When a (110) slab of NbW2Mo in Fm-3m, No. 225 (6.7 Å film) is calculated with HSEsol+SOC, the density of states N(E) averaged over approximately EF ± 0.2 eV is 0.810 states/eV per atom.
We ran DFT-PBEsol on a (11-20) slab of NiSnSb2 in P3m1, No. 156 (6.1 Å film) and found that its density of states N(E) averaged over approximately EF ± 0.2 eV is 0.723 states/eV per atom.